Computed values

* (40-1) Sc5NCl8 surface in C2/m, #12: r2SCAN surface energy 0.20 J/m2
* Ti2Ni3P3 in Pnma, (410) surface, no spin: r2SCAN surface energy 1.61 J/m2
* Mn3Ir5 in Cmmm, (021) surface: r2SCAN surface energy 2.65 J/m2
* (110) RhMn8 surface in I4/mmm, #139: r2SCAN surface energy 1.93 J/m2